DFT results

| Compound | Symmetry | Theory | Formation energy [eV/atom] | expt. |
|---|---|---|---|---|
| Al₂Pd₈Hf | Immm | DFT (r2SCAN) | -0.73 | - |
| SrMgAu2Zn2 | P-3m1 | DFT (r2SCAN) | -0.56 | - |
| Co2SiO4 | Imma | r2SCAN+U | -2.05 | Co2SiO4 (olivine, Pnma): formation enthalpy -1412 kJ/mol (298.15 K) |
| Zn₁₆Ti | Cmcm | DFT (r2SCAN) | -0.07 | - |